Simulation summary

Q: What does r2SCAN give for AgBi2O6 (C2/m)?
A: The magnetic moment is 0.0 μB per atom.

Q: What does r2SCAN give for HfTa2Ir2CuInSn2 (Imm2)?
A: The magnetic moment is 0.0 μB per atom.

Q: What does r2SCAN give for Nb (Im-3m)?
A: The magnetic moment is 0.0 μB per atom.

Task: estimate the r2SCAN result for BCuHg2S4 (I-4).
Answer: magnetic moment 0.0 μB per atom

Q: What does r2SCAN+rVV10 give for Cs2Ba4Ag2Au21 (C2/m)?
A: The magnetic moment is 0.0 μB per atom.

Q: What does r2SCAN give for Ca9ReO9 (P4/mmm)?
A: The magnetic moment is 0.0 μB per atom.

Q: What does r2SCAN give for Cu2Zn3Zr (P6/mmm)?
A: The magnetic moment is 0.0 μB per atom.

Task: estimate the r2SCAN result for Sc5N7 (P4/mmm).
Answer: magnetic moment 0.0 μB per atom

Task: estimate the r2SCAN result for Ca2LaMn2O7 (Cmc2_1) (remark: the magnetic order is undecided).
Answer: magnetic moment 0.0 μB per atom

Task: estimate the r2SCAN result for C2GaTi4 (R-3m).
Answer: magnetic moment 0.0 μB per atom

Q: What does r2SCAN+rVV10 give for F6Li3Tl (P2_1/c)?
A: The magnetic moment is 0.0 μB per atom.

Task: estimate the r2SCAN result for Mg3Co2 (P4132).
Answer: magnetic moment 0.6 μB per atom

Task: estimate the r2SCAN result for Fe3Ga2 (P4/mmm).
Answer: magnetic moment 0.0 μB per atom

Q: What does r2SCAN+rVV10 give for GeSeTe (Cc)?
A: The magnetic moment is 0.0 μB per atom.

Q: What does r2SCAN give for IrNiY2 (Fm-3m)?
A: The magnetic moment is 0.0 μB per atom.

Task: estimate the r2SCAN result for Ac2SSe (R-3m).
Answer: magnetic moment 0.0 μB per atom

Task: estimate the r2SCAN result for BaCs2H6Sr (P2_1/c).
Answer: magnetic moment 0.0 μB per atom

Task: estimate the r2SCAN+D4 result for CuGe2HfScSe6 (Pmn2_1).
Answer: magnetic moment 0.0 μB per atom

Task: estimate the r2SCAN result for TcPt4 (R-3m).
Answer: magnetic moment 0.0 μB per atom

Task: estimate the r2SCAN+rVV10 result for H2InLa2 (I4/mmm).
Answer: magnetic moment 0.0 μB per atom

Task: estimate the r2SCAN+rVV10 result for HgMo3Te6 (R3m).
Answer: magnetic moment 0.0 μB per atom

Task: estimate the HSE06 result for Ge3SiO8 (P3221).
Answer: magnetic moment 0.0 μB per atom

Q: What does r2SCAN give for Ni3Pr4Th3 (P6_3mc) (remark: 4f moments left out)?
A: The magnetic moment is 0.0 μB per atom.

Task: estimate the r2SCAN result for B6SiTa2Ti2 (P-6m2).
Answer: magnetic moment 0.0 μB per atom

Q: What does r2SCAN give for Au3BCu2Pt3 (P-62m)?
A: The magnetic moment is 0.0 μB per atom.

Task: estimate the r2SCAN result for Au6Ba2Cu32La18Rb (R-3m).
Answer: magnetic moment 0.0 μB per atom

Q: What does r2SCAN+rVV10 give for AuCsTe (R-3)?
A: The magnetic moment is 0.0 μB per atom.

Task: estimate the r2SCAN+rVV10 result for HfSbTe4 (P2/m).
Answer: magnetic moment 0.0 μB per atom

Q: What does r2SCAN give for Ca2MgRe3 (P6_3/mmc)?
A: The magnetic moment is 0.0 μB per atom.

Task: estimate the r2SCAN result for Cs2Cu8Na10Pt14Zn (C2/m).
Answer: magnetic moment 0.0 μB per atom

Task: estimate the r2SCAN result for Ti7N8 (Fmm2).
Answer: magnetic moment 0.0 μB per atom

Q: What does r2SCAN+rVV10 give for CaB2 (P6/mmm)?
A: The magnetic moment is 0.0 μB per atom.